Calculated properties

With r2SCAN on HSE06 geometries, we obtain for the F_O–V_Si pair in low quartz (SiO₂) (charge 0, spin 1/2, about C1 symmetry, nucleus: O with 1 Si at 1.65 Å, with the most spin) (remark: in a test radical the isotropic part was over 25% off the all-electron value) a Fermi contact hyperfine coupling a_iso of ¹⁷O of -92.4 MHz and an axial component of the ¹⁷O hyperfine tensor, (A∥ − A_iso)/2 of -133 MHz. With r2SCAN-D4//ωB97X-D3(BJ), we obtain for gaseous Hf(SH)2 (name: bis(sulfanyl)hafnium) (remark: not checked against measurements) a vertical ionization potential of 7.49 eV, an adiabatic ionization energy of 6.87 eV, a vertical first electron affinity of 1.15 eV, an adiabatic electron affinity EA_ad of 1.22 eV and a vertical electron detachment energy of the anion of 1.31 eV. Calculations on the Co_Al defect in B3 AlP (defect charge -1, spin moment 3 μ_B, concentration 1·10²⁰ cm⁻³, neglecting scattering by free electrons and holes) with PBEsol (partly with r2SCAN force constants) + T-matrix and Boltzmann transport (remark: the same calculation in r2SCAN missed its lab check on dopants that give free carriers; the defect's scattering is probably a little low; leaves out scattering by the defect's spin or reorientation) yield a LTC at 300 K with the defect modelled solely by changes in interatomic force constants of 74.9 W/m-K. With LAK on r2SCAN geometries, we obtain for an In atom (bonded to 6 O at 2.10 to 2.35 Å) in InGaZnO₄ in the amorphous state (no defects, quench #3) (remark: such values missed their lab check, which had only other elements; a learned potential made the glass) a quadrupole coupling constant C_Q of ¹¹⁵In of 126 MHz. With r2SCAN+rVV10//rev-vdW-DF2, we obtain for dissociation of adsorbed SiHI₂ into adsorbed SiHI and an adsorbed I atom on Si-terminated IrSi(011) (axes b < a < c) (remark: the same calculation in rev-vdW-DF2 missed its lab check) an E_a from the adsorbed reactant of 0.08 eV. With binary-encounter-Bethe (BEB) theory on Hartree-Fock orbitals with an ωB97M-V threshold, we obtain for gaseous Hdmamp (name: 1-dimethylamino-2-methyl-2-propanol) (remark: not checked against measurements) a total electron-impact ionization cross section at 70 eV of 19.2 Å², a total electron-impact ionization cross section at 100 eV of 19.0 Å², a total electron-impact ionization cross section at 200 eV of 15.4 Å², a total electron-impact ionization cross section at 500 eV of 9.14 Å² and a total electron-impact ionization cross section at 1000 eV of 5.57 Å². With DFT-r2SCAN, we obtain for the C_N–Hᵢ pair in hexagonal BN (at the measured lattice, charge 0, C3v symmetry, local vibrational mode: the only one, mainly a stretch of C-H) a mode kinetic energy fraction on the defect H of 0.94, a mode kinetic energy fraction on the defect C of 0.06 and an inclination to the c axis of the motion of the hydrogen atom in the defect of 0 degrees. Calculations on MoO₂(NH)Br* dissociation to MoO₂NBr* and H* on the Mo/N termination of β-Mo₂N(001) with optB88-vdW//rev-vdW-DF2 (remark: this method puts whole depositions too far uphill; the program warned about an electronic state) yield a ΔE_rxn (species adsorbed separately) of 0.33 eV. With transition-state theory on rev-vdW-DF2//r2SCAN+rVV10, we obtain for the reaction MoOCl4 → MoOCl3* + Cl* on bare TiN(100) (1.16 nm² cell, gas at 10 Pa) (remark: this method missed its lab check on sticking probabilities; other bonds change too; the adsorbed molecule has a nearly broken bond) an Arrhenius activation energy of the reaction from the adsorbed state at 250 °C of 0.57 eV, a log10 of the first-order rate constant for reaction of the adsorbed species, in s⁻¹, at 250 °C of 7.0 and a base-10 logarithm of the per-site forward rate in s⁻¹ at 250 °C, assuming no reverse reaction of 4.2. With r2SCAN+rVV10, we obtain for the band of the in-plane vibration of H bonded to three Ru (the lower in wavenumber of 2 such; one mode per cell) at the reacting site before the step NMe2* + H* → HNMe2 (earlier: HNMe2 dissociates at a bond to H) on clean Ru(0001) (slab model with a cell area of 1.0 nm²) (remark: such values missed their lab check in r2SCAN+rVV10) a harmonic normal-mode frequency of 783 cm⁻¹ and a harmonic frequency with H replaced by D of 554 cm⁻¹. With transition-state theory on HSE06-D3(BJ)//r2SCAN+rVV10, we obtain for the etch step F2(g) → F (on a further Si) + F (on its neighbour Si and a further Ge), with the surface's Si-Ge parted (the first reaction of F2 near the Si-Ge dimer bond of (*Ge)(*GeF)(*Si)SiF) on Si₀.₅Ge₀.₅(100)-(2×1) with one F per dimer atom (reactant-state bonds at one Si centre: r(Si–F) = 1.59 Å, r(Si–Si) = 2.36 Å, r(Si–Ge) = 2.39/2.47 Å, cell area = 1.22 nm²) (remark: r2SCAN+rVV10 missed its lab check on barriers; another bond may react more easily; one random arrangement of the alloy) a base-10 logarithm of the forward rate per unoccupied site in s⁻¹, from the gas at 1 Torr, 25 °C of -0.3, a base-10 logarithm of the forward rate per unoccupied site in s⁻¹, from the gas at 1 Torr, 250 °C of 1.1 and a base-10 logarithm of the forward rate per unoccupied site in s⁻¹, from the gas at 1 Torr, 600 °C of 1.9. With ωB97M-V/SMD//B3LYP-D4, we obtain for the first transition state in the aqueous cleavage of the Ge-S bond of GeH2(OH)-SGeH3 (a cluster model of GeS2) by OH⁻ (3 further explicit waters, etchant at 1 mol/L, associative path; at this point: Ge-O forms and H transfer) a Wiberg bond order (WBO) of the germanium–sulfur bond to the leaving group of 0.72, a charge of the central Ge in Knizia's intrinsic atomic orbital scheme of 0.94 e, a net atomic charge of the leaving S from IAO population analysis of -0.59 e and a WBI of the forming Ge–O bond of 0.29. Calculations on an In atom (neighbours O at 2.09, 2.15, 2.24, 2.26, 2.37 and 2.38 Å; nearest metal Ga at 3.11 Å; 5.3 Å from the defect) at an O vacancy (charge +1; the missing O was bonded to 1 In and 2 Ga; nearest metals Ga at 1.7 Å, Ga at 1.9 Å, In at 2.6 Å, Ga at 3.1 Å and Zn at 3.4 Å) in amorphous In-Ga-Zn-O (In:Ga:Zn = 2:1:2) with DFT-r2SCAN (remark: not checked against measurements; a learned potential made the glass; this method's Ga and In couplings were 30 to 70% too small in two measured radicals; the isotropic part lacks core polarization; this form is never the stable one in HSE06) yield a Fermi contact term for ¹¹⁵In of 46.0 MHz, a smallest-magnitude principal value of the ¹¹⁵In hyperfine tensor of 44.2 MHz, a principal value of A(¹¹⁵In) with the second-largest magnitude of 44.4 MHz and a strongest principal hyperfine coupling to the indium-115 nucleus of 49.3 MHz. With ωB97M-V/SMD//B3LYP-D4, we obtain for Si nitride Si-N bond cleavage by HF + H₃O⁺ (Si(NHSiH₃)₂(NH₂)-NH₂ cluster, water as solvent) (associative mechanism, 3 additional explicit waters, preformed etchant complex at 1 mol/L) (remark: this method missed its lab check; no saddle was found, so a constrained structure stands in for it) a Gibbs energy ΔG of the Si–N bond-breaking transition state TS3 at 25 °C referenced to infinitely separated reactants of -65.4 kJ mol⁻¹. With r2SCAN + a Boltzmann size-effect model, we obtain for Ag2 Ge2 Sr1 (I4/mmm, no. 139) ((001) surface orientation, [100] transport direction, no grain boundaries, purely diffuse surface scattering) (remark: not checked against measurements; its bulk resistivity comes from a calculation that missed its lab check) a film resistivity ρ at t = 5 nm, T = 295 K of 33.5 micro-ohm cm, a film resistivity ρ at t = 10 nm, T = 295 K of 25.3 micro-ohm cm and a film resistivity ρ at t = 20 nm, T = 295 K of 20.5 micro-ohm cm. Calculations on NiAl (Pm-3m) (in compression along [111], other stresses relaxed) with DFT-r2SCAN (remark: past the first instability in r2SCAN) yield an ε_trans along [1-10] at ε_axial = −24% of 5.4 %, an ε_trans along [1-10] at ε_axial = −26% of 6.0 %, an ε_trans along [1-10] at ε_axial = −28% of 6.8 % and an ε_trans along [1-10] at ε_axial = −30% of 7.5 %. Calculations on a Si dangling bond (backed by two N and one O) with added H near the interface of Si2N2O on Si(001) (d_int = 3.5 Å (in a-Si₂N₂O, from interface #1)) with DFT-r2SCAN (remark: one site in one model; a lower structure may be missing; not checked against measurements) yield a binding energy (positive if bound) relative to interstitial H 4.5 Å into the amorphous Si2N2O (Fermi level at the VBM of Si) of 0.77 eV, a binding energy (positive if bound) relative to interstitial H 4.5 Å into the amorphous Si2N2O (Fermi level at mid-gap of Si) of 1.15 eV and a binding energy (positive if bound) relative to interstitial H 4.5 Å into the amorphous Si2N2O (Fermi level at the CBM of Si) of 1.53 eV. With r2SCAN+rVV10, we obtain for polar orthorhombic (Pca21) HfO2 with Be on 9.38% of the cation sites and compensating vacancies on 4.69% of the O sites (stress-free, one quasi-random Hf29Be3O61 cell) (remark: the polar phase is strongly distorted; a more distorted form of the stress-free polar phase is lower) a mean static dielectric constant at fixed strain of 22.0, a static dielectric constant along the long a axis at fixed strain of 19.0, a static dielectric constant along b at fixed strain of 22.1 and an ε_33^S (static, polar axis c) of 25.0. With LAK + Boltzmann transport with a constant mean free path, we obtain for α-La₃Al₁₁ (crystal structure from r²SCAN, cell edges a, b, c in order of increasing length) (remark: not checked against measurements) a transverse orbital magnetoresistance ratio averaged over three axes for field times mean free path of 100 T nm of 6.7 %, a transverse orbital magnetoresistance ratio averaged over three axes for field times mean free path of 1000 T nm of 110 %, a longitudinal orbital MR (three-axis average, field × mean free path = 100 T nm) of 3.7 % and a longitudinal orbital MR (three-axis average, field × mean free path = 1000 T nm) of 39 %. With BEEF-vdW on rescaled rev-vdW-DF2 geometries, we obtain for the IrAl(110) slab with one Si atom substituted at the Ir site 0.3 Å below its Al/Ir-terminated surface (remark: the same calculation in rev-vdW-DF2 missed its lab check on pure metals) a reaction energy ΔE for host + Si(s) → Si-substituted host + Ir(s) of 1.04 eV and an energy of segregation from the corresponding site 4.4 Å deep to this site (negative if favorable) of -2.00 eV. Calculations on the reaction HfCp(NMe2)3 → Hf(C5H5)(NMe2)2* + NMe2* (HfCp(NMe2)3 = (cyclopentadienyl)tris(dimethylamido)hafnium) at a full inhibitor layer of HCOOH (bound by HCOOH → CHO2* + ½ H2; 6.7 per nm²), less one molecule per cell, on clean Cu(111) (1.48 nm² periodic slab model) with r2SCAN+rVV10 (remark: the inhibitors move aside, over an unknown barrier) yield a reacting Hf···N separation at the transition state of 3.75 Å, a reacting Hf···Cu separation at the transition state of 3.86 Å and a reacting N···Cu separation at the transition state of 2.57 Å. Calculations on a Ga atom (neighbours O at 1.85, 1.86, 1.87 and 1.88 Å; nearest metal Zn at 3.00 Å; 4.25 Å from the defect) at an O vacancy (charge +1; the missing O was bonded to 2 Ga and 2 Zn; nearest metals Ga at 1.7 Å, Zn at 2.0 Å, Ga at 2.5 Å, Zn at 2.7 Å and Zn at 2.9 Å) in amorphous Ga-Zn oxide (Ga:Zn = 1:1) with DFT-r2SCAN (remark: a learned potential made the glass; this form is never the stable one in HSE06) yield a s-channel spin population in the atom's projector augmented-wave sphere of 0.006 electrons, a p contribution to the atom's net spin in its projector augmented-wave (PAW) sphere of 0.006 electrons and a l = 2 spin population in the atom's PAW augmentation sphere of 0.001 electrons. Calculations on the gas-phase reaction Se(NMe2) → Se + NMe2 with a collision-limit estimate on r2SCAN-D4//PBE0-D3(BJ) (remark: not checked against measurements) yield a maximum possible log10 k∞ at 200 °C, k∞ in s⁻¹ of -9.7, a maximum possible log10 k∞ at 300 °C, k∞ in s⁻¹ of -5.1 and a maximum possible log10 k∞ at 400 °C, k∞ in s⁻¹ of -1.9. With one-shot HSE06 on r2SCAN+rVV10 orbitals and geometries, we obtain for a free-standing (111) film of 8 cation layers cut from polar orthorhombic (Pca21) Hf0.5Zr0.5O2 (polar axis c, Hf and Zr in alternate planes, with 4 H2O taken up on each face and 1 × (H⁺ taken off on the positive face and H⁺ added on the negative face) per 45 Å² cell) (remark: not checked against measurements; some molecules are loosely bound and turn easily; sensitive to the arrangement of H) an ionization energy shift with respect to the bare film (referenced to the bulk band edge, average of both faces) of -1.56 eV.